Computed values

formula, case, method, remark, "log10(equilibrium coverage) of the molecularly adsorbed species at 250 °C, as a fraction of sites and with reactions neglected"
amorphous HfO2 with 6.7 OH per nm², "HfCl4 adsorbed on a full inhibitor layer of pinacolborane (bound by HBpin + H* → BC6H12O2* + H2; 3.3 per nm²), less one molecule per cell,, 1.19 nm² cell, gas at 10 Pa", transition-state theory on r2SCAN+rVV10, not checked against measurements; it binds more strongly between the inhibitors; one patch of a glass that a learned potential made; with estimated vibrations, -7.8